Computed values

one-shot HSE06 on r2SCAN+rVV10 orbitals and geometries gives a free-standing (100) film of 6 cation layers cut from polar orthorhombic (Pca21) ZrO2 (polar axis c, with 1 HF taken up on each face per 26 Å² cell) (remark: not checked against measurements) a surface energy (mean of both faces, relative to the crystal and free HF at 0 K) of 0.06 J/m2, an energy relative to the bulk monoclinic (P21/c) phase and free HF at 0 K of 77.3 meV per cation, an energy of the crystal that it was cut from relative to the bulk monoclinic (P21/c) phase of 62.4 meV per cation and an energy change from the bare film (per HF taken up, negative if favorable) of -2.115 eV.
HSE06 on r2SCAN+rVV10 geometries predicts that an unsupported (110) nanosheet comprising 5 cationic layers of c-HfO₂ (Fm-3m) (bare slab, symmetry preserved) (remark: not checked against measurements; keeps its phase only while its symmetry is held) has a surface energy (mean of both faces) of 1.60 J/m2, an energy relative to the bulk monoclinic (P21/c) phase of 955.5 meV per cation and a magnitude of the difference between its faces' vacuum levels of 0.00 eV.
LDA on r2SCAN+rVV10 geometries gives a free-standing (001) film of 6 cation layers cut from tetragonal (P42/nmc) Hf0.5Zr0.5O2 (indexed on a 3.6 × 3.6 × 5.2 Å cell, Hf and Zr in alternate planes, bare) (remark: not checked against measurements) a surface energy (mean of both faces) of 1.70 J/m2, an energy relative to the bulk monoclinic (P21/c) phase of 538.8 meV per cation, an energy of the crystal that it was cut from relative to the bulk monoclinic (P21/c) phase of 84.5 meV per cation and a magnitude of the difference between its faces' vacuum levels of 0.00 eV.